1. hexagonal GaN, Al_{Ga}-Ca_{Ga} associate, charge 0, spin 1/2, about C1 symmetry, nucleus: Ga with 4 N at 1.92 to 1.98 Å, 1.98 Å from the atom with the most spin: r²SCAN on HSE06 geometries (remark: the isotropic part lacks core polarization; in a test radical the isotropic part was over 25% off the all-electron value) Fermi contact term for ⁶⁹Ga -84.1 MHz, ⁶⁹Ga anisotropic hyperfine parameter b (A∥ = a + 2b) -2.19 MHz